DFT results

At the r2SCAN+rVV10 level, the band of the skeletal bend at Si bonded to C, two O and Si (mixed with the skeletal bend at Si bonded to four Si; the higher in wavenumber of 2 such; one mode per cell) at the reacting site after the step Si-H* + Si(nPr)(OMe)3 → Si-Si(nPr)(OMe)2* + MeOH on Si(100)-(2×1), with one H on each dimer atom (1.2 nm² cell) (remark: not checked against measurements; this method's intensities are noisy on Si and Ge, and weak ones by twofold or more; the product may have lower forms) shows an IR intensity per cell with the field normal to the surface of 1.6 km/mol.